Compound & Space group & System & Method & Remark & Result \\
\hline
Hf$_2$TiNi$_2$Pd$_2$As$_4$ & Pm & evaluated at temperature T = 300 K & r2SCAN & metallic, and in good metals electrons carry most of the heat; the lattice part leaves out scattering by electrons, so may be too high & phonon thermal conductivity (κ$_{ph}$) 4.4 W m⁻¹ K⁻¹; lattice contribution to thermal conductivity in the isotopically pure limit 4.4 W m⁻¹ K⁻¹; lattice thermal conductivity at a grain size of 100 nm 2.6 W m⁻¹ K⁻¹; lattice contribution to the thermal diffusivity 1.8 mm²/s; volumetric specific heat at constant volume 2.38 MJ/(m³ K); heat-capacity-weighted anharmonic phonon linewidth as a percentage of frequency 1.3 \\
FeCl$_3$ & P312 & evaluated at temperature T = 600 K & r²SCAN+U+rVV10 & - & ω at 50% κ$_{ph}$ accumulation 45 cm^-1; ω at 90% κ$_{ph}$ accumulation 108 cm^-1 \\
InZr$_3$F$_{15}$ & R$\bar{3}$c & - & r2SCAN & - & √⟨u²⟩ per Cartesian component for In at 0 K 0.033 angstrom; √⟨u²⟩ per Cartesian component for Zr at 0 K 0.032 angstrom; √⟨u²⟩ per Cartesian component for F at 0 K 0.063 angstrom \\
Sr2ZnAsN & P21/m & - & r2SCAN & - & √⟨u²⟩ per Cartesian component for Sr at 298 K 0.093 angstrom; √⟨u²⟩ per Cartesian component for Zn at 298 K 0.093 angstrom; √⟨u²⟩ per Cartesian component for As at 298 K 0.094 angstrom; √⟨u²⟩ per Cartesian component for N at 298 K 0.095 angstrom \\
ScWN$_3$ & P2$_1$/m & - & r2SCAN & - & nearest-neighbour bond length d(W–N) 1.79 angstrom; nearest-neighbour bond length d(Sc–N) 2.11 angstrom \\
Bi$_2$SnTe$_4$ & R$\bar{3}$m & - & r²SCAN+rVV10 & - & mean Bi on-site force constant 69 N/m; mean Sn on-site force constant 46 N/m; mean Te on-site force constant 65 N/m \\
BiTeSe$_3$ & P2$_1$/m & - & r²SCAN+rVV10 & - & atomic volume 31.1 Å³ per atom \\
TaFeSi & Pnma & - & r2SCAN & - & thermal pressure coefficient along the a axis at 300 K 4.3 MPa/K; thermal pressure coefficient along the b axis at 300 K 4.8 MPa/K; thermal pressure slope ∂P$_{th}$/∂T along c at 300 K 3.2 MPa/K \\
AgZnF$_3$ & R$\bar{3}$ & - & r2SCAN & - & F$_{vib}$ including zero-point energy at 50 K 38 meV/atom; F$_{vib}$ including zero-point energy at 100 K 34 meV/atom; F$_{vib}$ including zero-point energy at 200 K 16 meV/atom; F$_{vib}$ including zero-point energy at 298 K -13 meV/atom; F$_{vib}$ including zero-point energy at 600 K -141 meV/atom; F$_{vib}$ including zero-point energy at 1000 K -369 meV/atom \\
Ag2In2SiS6 & Cc & - & r²SCAN with spin–orbit coupling & - & σ/τ in the direction of maximum conductivity at zero doping and T = 900 K 0.00096 ×10¹⁸ per Ω m s; undoped electrical conductivity over relaxation time along the second principal axis at 900 K 0.00088 ×10¹⁸ per Ω m s; σ$_3$/τ (undoped, 900 K) 0.00086 ×10¹⁸ per Ω m s \\
Ca$_2$BiTaO$_6$ & Cmc2$_1$ & evaluated at temperature T = 300 K & r2SCAN & - & phonon thermal conductivity along the a axis 1.1 W m⁻¹ K⁻¹; κ$_{lat}$ (b axis) 0.83 W m⁻¹ K⁻¹; lattice part of the thermal conductivity along c 1.5 W m⁻¹ K⁻¹ \\
SrPd$_2$SnSi & P4/nmm & - & r2SCAN & - & ħω_p,a 5.5 eV; c-axis plasma frequency 2.7 eV \\
MnN$_4$H$_8$Cl$_2$ & C2/m & - & r²SCAN+rVV10 and HSE06 & - & clamped-ion dielectric permittivity ε(∞) 2.87; ε$_{ion}$ 2.84; optical index n 1.69; birefringence magnitude 0.094; below-gap reflectance 0.066; electronic dipole polarizability 13.2 Å³ per formula unit \\
SrAg$_2$P$_4$O$_{12}$ & P4/nbm & evaluated at temperature T = 300 K & r2SCAN & - & cubic-to-harmonic force ratio in percent at classical thermal displacements 13; four-phonon scattering as a percentage of all scattering of heat-carrying phonons 12; tunnelling contribution as a percentage of thermal conductivity 21 \\
Na$_2$BeB$_2$O$_5$ & C2/c & - & r2SCAN & - & clamped-ion dielectric permittivity ε(∞) 2.40; ε$_{ion}$ 3.10; optical index n 1.55; birefringence magnitude 0.101; below-gap reflectance 0.047; electronic dipole polarizability 7.81 Å³ per formula unit \\
HgCd4Te5 & R3m & - & HSE06 with spin–orbit coupling & - & intrinsic Seebeck coefficient along the a axis at 600 K -430 μV K⁻¹; intrinsic Seebeck coefficient along the a axis at 900 K -309 μV K⁻¹ \\